Computed values

When a Ge atom (bonded to 1 H at 1.53 Å and 3 Ge at 2.40 to 2.46 Å; 0.9 Å into the Ge from the interface) in a stack of GeO2/Ge(001) stack is calculated with PBEsol ΔSCF on HSE06 geometries (remark: atoms' shifts narrowly missed their lab check; one small model of the interface), the Ge 2p core-level shift with respect to the mean binding energy in the germanium interior is -0.14 eV, the Ge 2p BE shift due to initial-state effects, relative to the average BE inside the Ge is -0.28 eV and the core-hole screening contribution to the Ge 2p shift with respect to the average line inside the elemental germanium is 0.14 eV.